{"formula": "Hf3Ti2Se9Te", "sg": "P3m1, no. 156", "case": "-3% uniaxial strain parallel to [11-20]", "xc": "r2SCAN+D3(BJ)", "remark": "doubtful: the average over energy may be far from the value at the Fermi level itself, and can even change the other way", "density of states within about 0.4 eV of the Fermi level [states/eV per atom]": 0.200}
{"formula": "La2YMn4Sn4", "sg": "Immm, no. 71", "xc": "DFT-r2SCAN", "remark": "not the ground state", "density of states within about 0.4 eV of the Fermi level [states/eV per atom]": 0.691, "spin polarisation near the Fermi level [%]": -59.74, "largest spin moment on one atom [μB]": 3.812}
{"formula": "NbV7C8", "sg": "P3m1, no. 156", "xc": "DFT-PBEsol", "density of states within about 0.4 eV of the Fermi level [states/eV per atom]": 0.697}
{"formula": "CrV2WN4", "sg": "P-6m2, no. 187", "case": "P-6m2 atomic arrangement with 9% mixed pairs", "xc": "MS0", "density of states within about 0.4 eV of the Fermi level [states/eV per atom]": 0.523}
{"formula": "TiW3S6Se2", "sg": "R-3m, no. 166", "xc": "WC", "density of states within about 0.4 eV of the Fermi level [states/eV per atom]": 0.556}
{"formula": "Pt10InPb", "sg": "Pmmm, no. 47", "xc": "DFT (LDA)", "density of states within about 0.4 eV of the Fermi level [states/eV per atom]": 0.875}
{"formula": "UPd2Si2", "sg": "I4/mmm", "case": "+2.4% biaxial strain in the (001) plane", "xc": "DFT-HSE06", "density of states within about 0.4 eV of the Fermi level [states/eV per atom]": 0.570}
{"formula": "Y3ZnGa2", "sg": "I4/mmm", "xc": "SCAN+rVV10", "density of states within about 0.4 eV of the Fermi level [states/eV per atom]": 0.550}
{"formula": "Ag12Al5Sn", "sg": "P-62m, no. 189", "xc": "HISS", "density of states within about 0.4 eV of the Fermi level [states/eV per atom]": 0.251}
{"formula": "In6N3PAs2", "sg": "P3m1, no. 156", "case": "P3m1 atomic arrangement with 0% mixed pairs", "xc": "DFT-r2SCAN", "density of states within about 0.4 eV of the Fermi level [states/eV per atom]": 0.085, "energy relative to the P3m1 order with 33% unlike pairs [meV/atom]": -27.50}
{"formula": "ScCo2C", "sg": "P6222", "case": "at 7.5 GPa", "xc": "DFT-PBEsol", "density of states within about 0.4 eV of the Fermi level [states/eV per atom]": 0.829}
{"formula": "ZnWSe4", "sg": "P2_12_12, no. 18", "xc": "DFT-PBEsol", "density of states within about 0.4 eV of the Fermi level [states/eV per atom]": 0.487, "energy relative to the P2/c order [meV/atom]": -4.517}
{"formula": "In5GaTe8", "sg": "I-4", "case": "at 2 GPa", "xc": "DFT-HSE06", "density of states within about 0.4 eV of the Fermi level [states/eV per atom]": 0.214}
{"formula": "Nb11Mo", "sg": "Immm, no. 71", "case": "at the lattice parameters of V11Mo", "xc": "DFT-r2SCAN", "density of states within about 0.4 eV of the Fermi level [states/eV per atom]": 0.853}
{"formula": "FePt3", "sg": "P4/mmm", "xc": "HISS", "density of states within about 0.4 eV of the Fermi level [states/eV per atom]": 0.426, "spin polarisation near the Fermi level [%]": -3.65, "largest spin moment on one atom [μB]": 3.965, "experiment": "FePt3 (phase not stated): ordered moment 3.3 μB (for Fe)"}
{"formula": "Ta4V2FeCo", "sg": "P4/mmm, no. 123", "xc": "DFT-r2SCAN", "density of states within about 0.4 eV of the Fermi level [states/eV per atom]": 0.792, "spin polarisation near the Fermi level [%]": 19.08, "largest spin moment on one atom [μB]": 1.365}
{"formula": "Sn6Ge5Si", "sg": "P3m1, no. 156", "case": "(0001) in-plane biaxial strain of -2.4%, no out-of-plane cell relaxation", "xc": "DFT-r2SCAN", "density of states within about 0.4 eV of the Fermi level [states/eV per atom]": 0.171, "mean in-plane stress, positive in tension [GPa]": -3.360}
{"formula": "Ga4AlBN4Sb2", "sg": "Cm, no. 8", "xc": "DFT-r2SCAN", "density of states within about 0.4 eV of the Fermi level [states/eV per atom]": 0.143}
{"formula": "Y4Ir7Pb6", "sg": "Im-3m", "case": "+1% uniaxial strain along [001]", "xc": "r2SCAN+SOC", "density of states within about 0.4 eV of the Fermi level [states/eV per atom]": 0.401}
{"formula": "Co5Ga6", "sg": "Immm", "xc": "DFT-r2SCAN", "remark": "doubtful: the average over energy may be far from the value at the Fermi level itself, and can even change the other way", "density of states within about 0.4 eV of the Fermi level [states/eV per atom]": 0.472}
{"formula": "Sr2Ni4Mg3Zn3", "sg": "P2/m", "xc": "LAK", "density of states within about 0.4 eV of the Fermi level [states/eV per atom]": 0.503}
{"formula": "Ni2Pd4Cu3Sn3", "sg": "P3m1, no. 156", "case": "under an applied pressure of 2 GPa", "xc": "SCAN", "density of states within about 0.4 eV of the Fermi level [states/eV per atom]": 0.455}
{"formula": "ZnVO3", "sg": "C2/c, no. 15", "case": "ferromagnetically ordered", "xc": "DFT-PBEsol", "density of states within about 0.4 eV of the Fermi level [states/eV per atom]": 0.410, "spin polarisation near the Fermi level [%]": 90.13, "largest spin moment on one atom [μB]": 1.344}
{"formula": "VWS4", "sg": "C2/m, no. 12", "xc": "DFT (LDA)", "density of states within about 0.4 eV of the Fermi level [states/eV per atom]": 0.528}
{"formula": "LaFe4Al8", "sg": "I4/mmm, no. 139", "case": "ferromagnetically ordered", "xc": "OFR2", "density of states within about 0.4 eV of the Fermi level [states/eV per atom]": 0.554, "spin polarisation near the Fermi level [%]": -38.40, "largest spin moment on one atom [μB]": 1.694}
{"formula": "Zr2TiCo2Si3", "sg": "Cmc21", "case": "+2% biaxial strain in the (001) plane", "xc": "WC", "density of states within about 0.4 eV of the Fermi level [states/eV per atom]": 0.804}
{"formula": "Ba2FeF6", "sg": "I4/mmm, no. 139", "case": "opposite spins on successive (101) layers", "xc": "DFT-PBEsol", "density of states within about 0.4 eV of the Fermi level [states/eV per atom]": 0.365, "largest spin moment on one atom [μB]": 3.488, "energy relative to the ferromagnetic start [meV per Fe atom]": -36.14, "experiment": "Ba2FeF6 (I4/mmm): ordered moment 3.46 μB (for Fe, 4.2 K)"}
{"formula": "La2Mn17", "sg": "R-3m, no. 166", "xc": "DFT-PBEsol", "remark": "doubtful", "density of states within about 0.4 eV of the Fermi level [states/eV per atom]": 1.181, "spin polarisation near the Fermi level [%]": 1.02, "shear modulus (Hill average) [GPa]": 67.91, "Young's modulus (Hill average) [GPa]": 176.6, "elastic constant C11 [GPa]": 239.7, "elastic constant C12 [GPa]": 101.3}
{"formula": "Fe13Ge3", "sg": "Pm-3m", "xc": "mBEEF", "density of states within about 0.4 eV of the Fermi level [states/eV per atom]": 0.681, "spin polarisation near the Fermi level [%]": -45.34, "largest spin moment on one atom [μB]": 2.755}
{"formula": "TaNbS4", "sg": "P-3m1, no. 164", "case": "(0001) in-plane biaxial strain of +2%, no out-of-plane cell relaxation", "xc": "SCAN+rVV10", "density of states within about 0.4 eV of the Fermi level [states/eV per atom]": 0.680}
{"formula": "RhPdIn2", "sg": "P4/mmm, no. 123", "case": "P4/mmm atomic arrangement with 33% mixed pairs", "xc": "DFT-r2SCAN", "remark": "doubtful", "density of states within about 0.4 eV of the Fermi level [states/eV per atom]": 0.421, "energy relative to the Fm-3m order [meV/atom]": -21.55}
{"formula": "Zr2Ta2FeCo", "sg": "P42_12, no. 90", "xc": "DFT-PBEsol", "density of states within about 0.4 eV of the Fermi level [states/eV per atom]": 1.175}